{"formula": "gas-phase abstraction by Cl from Rh(N,N'-dimethylacetamidinate)(CO)2, giving Rh(CH3NC(CH3)NCH2)(CO)2 + HCl", "case": "Me-amd: N,N'-dimethylacetamidinate", "xc": "ωB97X-D3(BJ)", "Hirshfeld charge on the Rh in the first product [e]": 0.19, "Cl-H distance (new bond in the second product) [Å]": 1.28, "Cl-H Mayer bond order (new bond in the second product)": 0.99, "Hirshfeld charge on the Cl in the second product [e]": -0.13}